Computed values

a-Al2O3 with an OH site density of 7.2 sites/nm², reaction O-H* + SiH3Me → O-SiH2Me* + H2 (SiH3Me = methylsilane), 1.11 nm² cell
functional: rev-vdW-DF2//r2SCAN+rVV10
remark: not checked against measurements; one patch of a glass that a learned potential made; the slab has a lower form
ΔE, separated reactants → separated products, annealed surface: -0.71 eV

interstitial H near the interface of Al2O3 on As-terminated In0.5Ga0.5As(001), 0.3 Å into the amorphous Al2O3 from interface 2, the lower As-terminated (001) face of In0.5Ga0.5As against Al2O3, bonded to 1 O at charge +1, bonded to 2 Al at charge -1, Fermi level at the VBM of In0.5Ga0.5As, against H2 molecules
functional: HISS
remark: one site in one model; includes a wider rearrangement of the stack; not checked against measurements
defect formation energy E_f for q = +1: -0.14 eV

gaseous WCl4(OH)⁻, triplet, anion of: tetrachloro(hydroxo)tungsten
functional: ωB97X-D3(BJ)
maximum Cl-W-O angle: 119 degrees

gas-phase dissociative ionization e⁻ + GeCpMe3 → GeCpMe2⁺ + CH3 + 2 e⁻
functional: ωB97M-V//ωB97X-D3(BJ)
remark: not checked against measurements
0 K thermochemical threshold energy: 9.14 eV

wz-Al0.75Sc0.25N with a cation-site Ga concentration of 16.7%, (0001) film at +3% biaxial strain, one quasi-random Al28Sc12Ga8N48 cell
functional: DFT (PBEsol)
remark: the same calculation in r2SCAN+rVV10 missed its lab check
electromechanical coupling coefficient k_t²: 29.4 %

homogeneous gas reaction in which CrO2Cl2 and AlH3 swap ligands to yield CrH(O)2Cl and AlH2Cl
functional: transition-state theory with Eckart tunneling on ωB97M-V//ωB97X-D3(BJ)
remark: not checked against measurements; overstated, as the saddle lies below the reactants; the pair may be trapped as a complex
log10 k at 100 °C (high-pressure limit, k in cm³ molecule⁻¹ s⁻¹): -11.4
log10 k at 200 °C (high-pressure limit, k in cm³ molecule⁻¹ s⁻¹): -11.7
log10 k at 300 °C (high-pressure limit, k in cm³ molecule⁻¹ s⁻¹): -11.9
log10 k at 400 °C (high-pressure limit, k in cm³ molecule⁻¹ s⁻¹): -12.0

low-cristobalite SiO2(101) (single-silanol coverage: 4.9 nm⁻²), band of the symmetric Si-O stretch of O bonded to C and Si (mixed with the skeletal bend at Si bonded to C and three O; one mode per cell) at the reacting site after the step O-H* + Si(nPr)(OMe)3 → O-Si(nPr)(OMe)2* + MeOH, 1.6 nm² cell
functional: rev-vdW-DF2
remark: such values missed their lab check in r2SCAN+rVV10; the product may have lower forms
harmonic wavenumber: 750 cm^-1

NH2 adsorbed on the (111) face of iridium with an existing adlayer of 1.9 EtCp/nm², 1.61 nm² cell
functional: r2SCAN+rVV10//rev-vdW-DF2
remark: the same calculation in rev-vdW-DF2 missed its lab check on clean surfaces
formation energy referenced to gas-phase NH3 and H2: -0.30 eV